Calculated properties

According to r2SCAN meta-GGA, monoclinic Ga3Ag2Mg4 [C2/m, No. 12] has an ω_p of 6.23 eV, a root-mean-square Fermi velocity of 9.61 ×10⁵ m/s, an interconnect figure of merit ρλ of 13.0 ×10⁻¹⁶ Ω m², a lowest free-carrier plasma energy of 5.62 eV, a maximum plasma energy ħω_p of 6.55 eV and a ρ_0λ along the best axis of 12.0 ×10⁻¹⁶ Ω m².
According to r2SCAN+rVV10, triclinic C26H40P2 [P-1, No. 2] has a ⟨q_Bader⟩(C) of -0.14 e, a ⟨q_Bader⟩(H) of 0.01 e and a ⟨q_Bader⟩(P) of 1.50 e.